First-principles data

Within GGA-PBEsol, In₄GaPSb₄ (space group R3m, rhombohedral) is found to have a C33 of 88.47 GPa, a C44 of 19.62 GPa, a VRH Poisson's ratio of 0.305, an empirical Vickers hardness estimate of 3.107 GPa, a longitudinal sound velocity vl (polycrystalline) of 3.658 km s⁻¹ and an isotropic aggregate VS of 1.937 km s⁻¹.
Within r2SCAN+rVV10, NbSn₂S₃Se₃ (space group R3, rhombohedral) is found to have a spectral reflectance at 589 nm of 28.35 %, a RI at 589 nm of 2.851, an extinction coefficient k at 589 nm of 1.042, a RI at 193 nm of 1.953 and an extinction coefficient k at 193 nm of 2.247.
Within HSE, lithium fluorosilicate (space group P321, trigonal) is found to have a calculated E_gap of 11.02 eV.
GaAl₄N₂P₃ (space group I4̄m2, tetragonal) was studied in r²SCAN, where its mean atomic volume equals 15.7 Å³ per atom.
Within GGA-PBEsol, Mn₄NiC₂As (space group P6̄m2, hexagonal) (+1.6% biaxial strain parallel to (112̄0)) is found to have a strain component in the direction normal to (112̄0) of -1.368 %.
Within PET-OMat-S (machine-learned potential), Hf₃Zr₃CoSb₂ (space group P6̄2m, hexagonal) is found to have a GH of 58.97 GPa, a VRH-averaged elastic modulus E of 151.1 GPa, a C11 of 189.9 GPa, a C12 of 72.10 GPa, a C13 of 87.68 GPa and a C33 of 162.1 GPa.
Al₃Ga₃S₆TeSe₂ (space group Cm, monoclinic) (+1% biaxial strain parallel to (001)) was studied in HSE, where its unit cell dimension a equals 13.05 angstrom, its lattice parameter b equals 11.26 angstrom, its lattice constant c equals 5.425 angstrom, its crystallographic density Dx equals 3.526 g/cm3, its avg. NN distance rNN equals 2.325 angstrom and its shortest Te–neighbor distance in the first coordination shell equals 2.517 angstrom.
Within HSE06@PBE, Zn₂CdSe₃ (space group Cmc2₁, orthorhombic) (keeping the Zn₂CdS₃ lattice) is found to have a calculated E_gap of 2.56 eV.
W3VS6Se2 (space group P3m1) was studied in r2SCAN+D3(BJ)-ATM, where its magnetization M equals 0.08 Bohr magnetons per atom.
Nb₂VW₃ (space group P4/mmm, tetragonal) was studied in mBEEF, where its density of states within about 0.2 eV of the Fermi energy equals 0.689 states/eV per atom.
Within GW (G0W0@HSE06), KTlO (space group C2/m) is found to have a calculated E_gap of 2.40 eV.
V₃Nb₂Al (space group P4/mmm, tetragonal) was studied in AM05, where its mean atomic volume equals 14.9 Å³ per atom.